DFT results

When MgNiPd3Ag4 in Imm2 is calculated with BEEF-vdW, the theoretical band gap E$_{g}$ is 0.00 eV.

We ran r²SCAN+SOC on a Co$_{2}$AlSi(110) slab in P4/mmm, no. 123 (3.8 Å thick) and found that its theoretical band gap E$_{g}$ is 0.00 eV.